Compound & Symmetry & System & Method & Remark & Result \\
\hline
Hf3Zr3AlBi2 & P-62m & neutral Al-on-Bi antisite, 27-atom cell & r²SCAN & - & density of states within about 0.4 eV of the Fermi energy 0.539 states/eV per atom \\
Ag4La5 (010) surface & C2/m & d_slab = 4.0 Å & HSE06 & doubtful: it includes the strain energy of another functional's geometry & specific surface energy 0.82 J/m² \\
AsCa2Cu2Sb & P-6m2 & neutral H interstitial (H_i), simulation box of 24 atoms & optB88-vdW & doubtful: the average over energy may be far from the value at the Fermi level itself, and can even change the other way & density of states within about 0.4 eV of the Fermi energy 0.143 states/eV per atom \\
Hf2Se5Te3Ti2 & Pm & two-dimensional crystal, 3-layer & HSE06+D3(BJ) & - & electron work function 4.97 eV \\
GaN5Sc2Y2 & R3m & substitutional C impurity at the N site (C_N) (next to 3 Ga and 3 Y), 1/15 substitution & LDA & - & net magnetic moment of the simulation cell (spin only) 0.958 μ_B; maximum local spin moment 0.449 μ_B \\
TiTa2NbC4 & P4/mmm & (110) surface, 6.6 Å film & HSE06 & doubtful & density of states within about 0.2 eV of the Fermi energy 0.206 states/eV per atom \\
PdTl6 & P4/mmm & - & LDA & - & density of states within about 0.4 eV of the Fermi energy 0.481 states/eV per atom \\
AlInP2 & Cm & substitutional As impurity at the P site (As_P) (site 1 of 6), 1/18 substitution & r²SCAN & - & unit cell dimension a 17.58 Å; cell length b 4.025 Å; cell length c 8.053 Å; ⟨d⟩ from the doped site to its 4 NNs 2.578 Å; per-atom volume change ΔV/V_0 0.545 % \\
SrCa2WN4 & Pmn21 & neutral W vacancy, 32-atom cell, from the pure elements & r2SCAN-L & doubtful: it includes the strain energy of another functional's geometry & formation energy 8.34 eV \\
La2OSn2Y2 & I4/mmm & neutral native O interstitial (O_i), simulation box of 35 atoms & PBEsol & - & density of states within about 0.4 eV of the Fermi energy 0.691 states/eV per atom \\
AuIn2 & Fm-3m & Bi substituting for In, 1 in 16 & r²SCAN & - & unit cell dimension a 6.608 Å; ⟨d⟩ from the doped site to its 4 NNs 2.934 Å; per-atom volume change ΔV/V_0 1.982 % \\
CoMoO6Te & P2_12_12 & two-dimensional crystal, 1-layer & HSE06 & not the ground state & magnetic moment per atom 0.33 μ_B/atom \\
Ba3LaO9Sn2 & P-3m1 & neutral La-on-Ba antisite defect (La_Ba) (site 2 of 2), simulation box of 30 atoms & r²SCAN & - & density of states within about 0.4 eV of the Fermi energy 0.595 states/eV per atom \\
Al3CoPd2 (110) surface & P4/mmm & d_slab = 6.2 Å & PBEsol & - & specific surface energy 1.74 J/m² \\
CoGaIrSc & F-43m & substitutional Zr impurity at the Sc site (Zr_Sc), 1/8 substitution & r2SCAN+rVV10 & - & energy of substitution -0.22 eV \\
Au4GeSr5 & P4/mmm & - & mTASK & - & density of states within about 0.2 eV of the Fermi energy 0.567 states/eV per atom \\